Computed values

TlHF2 (P4/mmm), on the lattice of InHF2 | DFT-PBE | mean nearest-neighbour (NN) spacing: 1.994 Å | average distance from the Tl site to its 2 nearest neighbors: 1.852 Å
monoclinic CoPt₃Ni₄Si₈ (#8), -1.5% strain along [001], no Poisson relaxation | DFT-PBEsol | mean nearest-neighbour (NN) spacing: 2.292 Å | shortest center-to-vertex distance in the Pt coordination polyhedron: 2.394 Å | longest Pt bond length in the first coordination shell: 2.842 Å